DFT results

Tricarbonyl(trimethylenemethane)ruthenium adsorbed on a full inhibitor layer of (dimethylamino)trimethylsilane (bound by SiMe3(NMe2) + H* → SiC3H9* + C2H7N; 2.8 per nm²) on Cu2O(100) with a bridging OH density of 5.6 nm⁻², as a model of the native oxide on Cu (simulation cell cross-section 1.43 nm²) was studied in rev-vdW-DF2//r²SCAN+rVV10 (remark: not checked against measurements), where its molecular adsorption energy, E(surface + molecule) − E(surface) − E(molecule) equals -0.28 eV. C substituting for O in ordered Hf0.5Zr0.5O2 in Pc (ordered alloy, lowest-energy configuration for each charge state) was studied in DD-r²SCAN (remark: not checked against measurements), where its lowest principal value of the elastic dipole tensor for q = +2, EF = E_VBM (positive = expansive) equals 2.7 eV, its intermediate principal component of the defect elastic dipole in charge state +2, Fermi energy at the valence-band maximum, positive for a defect that expands the host equals 6.0 eV and its largest principal elastic dipole component, q = +2, Fermi level referenced to and set at the VBM (positive sign for lattice dilation) equals 12.2 eV. N(CH3)3 surface species on a RuAl(100) slab with aluminum termination was studied in detailed balance with unit sticking on rev-vdW-DF2 (remark: this method missed its lab check on binding energies), where its log10 of the desorption rate constant in s⁻¹ at 200 °C equals 7.2, its log10 of the desorption rate constant in s⁻¹ at 300 °C equals 8.8 and its log10 of the desorption rate constant in s⁻¹ at 400 °C equals 9.9. Within PBE0-D3(BJ)//ωB97X-D3(BJ), the CBrI2⁻ + Cl dissociation channel of electron attachment to an isolated CClBrI2 molecule (remark: not checked against measurements) is found to have a thermochemical threshold at 0 K of 0.47 eV.